Calculated properties

With HSE06@PBE, we obtain for rhombohedral AlInN2 (R3m, No. 160) a calculated minimum direct energy gap of 1.908 eV. Experimentally, Al0.5In0.5N (alloy, wurtzite, P63mc) has an optical gap of 2.56 eV (film, sputtered on sapphire, degenerate n-type 10^20-10^21 cm-3, Burstein-Moss shifted).
With HSE06@PBE, we obtain for NaCl-type lithium bromide (sheared by +3.6% between the [001] and [110] axes) a calculated minimum direct energy gap of 5.896 eV. As measured, unstrained LiBr (rock salt, Fm-3m) has a band gap of 7.6 eV (mostly low-temperature values).
With HSE06@PBE, we obtain for TaNbO5 (Pm) a calculated minimum direct energy gap of 4.477 eV.
With HSEsol, we obtain for orthorhombic BTO (C2221, No. 20) a calculated minimum direct energy gap of 3.411 eV. Measurements on BaTiO3 (P4mm) find a smallest direct gap of 3.05 eV (298 K, optical absorption).
Calculations on tetragonal Sc3GaN4 (P4/mmm, No. 123) with PBE0 yield a calculated minimum direct energy gap of 1.989 eV.
Calculations on rhombohedral ScInO3 (R32, No. 155) (at p = 4 GPa) with DFT-PBEsol yield a calculated minimum direct energy gap of 3.225 eV.
With DFT-PBEsol, we obtain for wurtzite ZnS (P63mc) (+0.75% biaxial strain in the (10-10) plane) a calculated minimum direct energy gap of 2.064 eV. In the lab, unstrained ZnS (2H, P63mc) shows a band gap of 3.91 eV (2 K, gap at Gamma).
With HSE06@PBE, we obtain for trigonal In2Ga2SSe3 (P3m1, No. 156) a calculated minimum direct energy gap of 1.234 eV.
With DFT-PBE, we obtain for Si3N4 (I-43d) (on the lattice of Ge3N4) a calculated minimum direct energy gap of 2.583 eV. Measurements on unstrained Si3N4 (γ, spinel, Fd-3m) find a band gap of 5.05 eV.
With DFT-PBE, we obtain for tetragonal tantalum mononitride (I41md, No. 109) ((001)-plane biaxial strain: +2%) a calculated minimum direct energy gap of 0.689 eV.
Calculations on hexagonal TiSiC2 (P63mc, No. 186) with GLLB-SC yield a calculated minimum direct energy gap of 1.991 eV.
With DFT-r2SCAN, we obtain for ZnSiN2 (P3m1) (+2% uniaxial strain along [0001]) a calculated minimum direct energy gap of 0.767 eV.
Calculations on rhombohedral magnesium gallate (R3m, No. 160) with HSE06@PBE yield a calculated minimum direct energy gap of 3.966 eV.
With HSE06@PBE, we obtain for 10H-silicon carbide (P3m1, No. 156) a calculated minimum direct energy gap of 4.166 eV. Measurements on SiC (3C, F-43m) find a smallest direct gap of 6.0 eV (298 K).
Calculations on MgHg5S6 (Cm) with DFT-r2SCAN yield a calculated minimum direct energy gap of 0.370 eV.
Calculations on monoclinic MgZnSi2O6 (Cm, No. 8) with DFT-PBE yield a calculated minimum direct energy gap of 3.491 eV.